Q: What does Eliashberg theory (on r2SCAN's linear response, with PBEsol's spin-orbit correction) give for Sr7Au5 [C2/m]?
A: The Sommerfeld coefficient γ (r2SCAN, SOC-corrected where applicable) is 13.25 mJ/(mol K²), the superconducting transition temperature from anisotropic Eliashberg theory in r2SCAN, including any correction for spin-orbit coupling is 0.0 K, the EPC constant λ (r2SCAN, SOC-corrected where applicable) is 0.19, the isotropic Eliashberg T_c (r2SCAN, SOC-corrected where applicable) is 0.0 K, the λ × mean-squared phonon energy is 12.1 meV² and the r2SCAN logarithmically averaged phonon energy ħω_log, with the spin-orbit coupling correction if any is 6.0 meV.

Task: estimate the Eliashberg theory (on r2SCAN's linear response, with PBEsol's spin-orbit correction) result for Zr2PbC MAX phase.
Answer: Sommerfeld coefficient γ (r2SCAN, SOC-corrected where applicable) 5.35 mJ/(mol K²), superconducting transition temperature from anisotropic Eliashberg theory in r2SCAN, including any correction for spin-orbit coupling 0.6 K, electron-phonon coupling strength 0.42, T_c (isotropic Migdal–Eliashberg) 0.4 K, clean-limit London penetration depth 50 nm and r2SCAN superconducting coherence length in the clean limit, including any spin-orbit correction 1426 nm

Q: What does Eliashberg theory (on r2SCAN's linear response, with PBEsol's spin-orbit correction) give for Ti2WIn [P4/mmm, no. 123]?
A: The Sommerfeld coefficient γ (r2SCAN, SOC-corrected where applicable) is 8.95 mJ/(mol K²), the superconducting transition temperature from anisotropic Eliashberg theory in r2SCAN, including any correction for spin-orbit coupling is 1.1 K, the EPC constant λ (r2SCAN, SOC-corrected where applicable) is 0.44, the isotropic Eliashberg T_c (r2SCAN, SOC-corrected where applicable) is 0.7 K, the clean-limit λ_L (r2SCAN, SOC-corrected where applicable) is 64 nm and the r2SCAN superconducting coherence length in the clean limit, including any spin-orbit correction is 531 nm.

Task: estimate the r2SCAN with the coupling to phonons result for TiNbC2 [R-3m, no. 166].
Answer: Sommerfeld coefficient γ (r2SCAN, SOC-corrected where applicable) 4.49 mJ/(mol K²)

Q: What does r2SCAN with the coupling to phonons give for Sr2CaRh [Pnma] (spin-orbit: if heavy)?
A: The Sommerfeld coefficient γ (r2SCAN, SOC-corrected where applicable) is 5.28 mJ/(mol K²).

Q: What does r2SCAN with the coupling to phonons give for Sc3GaN [Pm-3m, no. 221]?
A: The Sommerfeld coefficient γ (r2SCAN, SOC-corrected where applicable) is 6.10 mJ/(mol K²).

Q: What does Eliashberg theory (on r2SCAN's linear response, with PBEsol's spin-orbit correction) give for ThB2C [R-3m, no. 166]?
A: The Sommerfeld coefficient γ (r2SCAN, SOC-corrected where applicable) is 1.91 mJ/(mol K²), the superconducting transition temperature from anisotropic Eliashberg theory in r2SCAN, including any correction for spin-orbit coupling is 0.0 K, the electron-phonon coupling strength is 0.27, the isotropic Eliashberg T_c (r2SCAN, SOC-corrected where applicable) is 0.0 K, the λ_ep⟨(ħω)²⟩ in r²SCAN, including any correction for spin–orbit coupling is 670 meV² and the r2SCAN logarithmically averaged phonon energy ħω_log, with the spin-orbit coupling correction if any is 32.8 meV.

Task: estimate the r2SCAN with the coupling to phonons result for Sc4CS2 [Cmmm, no. 65].
Answer: Sommerfeld coefficient γ (r2SCAN, SOC-corrected where applicable) 9.09 mJ/(mol K²)

Task: estimate the r2SCAN with the coupling to phonons result for Sc3Si5 [P-62m, no. 189].
Answer: Sommerfeld coefficient γ (r2SCAN, SOC-corrected where applicable) 12.19 mJ/(mol K²)

Q: What does Eliashberg theory (on r2SCAN's linear response, with PBEsol's spin-orbit correction) give for Ta4Ir5 [Immm]?
A: The Sommerfeld coefficient γ (r2SCAN, SOC-corrected where applicable) is 11.87 mJ/(mol K²), the superconducting transition temperature from anisotropic Eliashberg theory in r2SCAN, including any correction for spin-orbit coupling is 0.5 K, the electron-phonon coupling strength is 0.37, the isotropic Eliashberg T_c (r2SCAN, SOC-corrected where applicable) is 0.0 K, the λ_ep⟨(ħω)²⟩ in r²SCAN, including any correction for spin–orbit coupling is 95 meV² and the Allen–Dynes logarithmic average frequency is 13.5 meV.

Task: estimate the r2SCAN with the coupling to phonons result for A15 Nb3Rh.
Answer: Sommerfeld coefficient γ (r2SCAN, SOC-corrected where applicable) 6.66 mJ/(mol K²)

Task: estimate the Eliashberg theory (on r2SCAN's linear response, with PBEsol's spin-orbit correction) result for Y3BiSe2 [P-3m1].
Answer: Sommerfeld coefficient γ (r2SCAN, SOC-corrected where applicable) 8.62 mJ/(mol K²), superconducting transition temperature from anisotropic Eliashberg theory in r2SCAN, including any correction for spin-orbit coupling 0.9 K, electron-phonon coupling strength 0.49, T_c (isotropic Migdal–Eliashberg) 0.7 K, clean-limit λ_L (r2SCAN, SOC-corrected where applicable) 73 nm and r2SCAN superconducting coherence length in the clean limit, including any spin-orbit correction 643 nm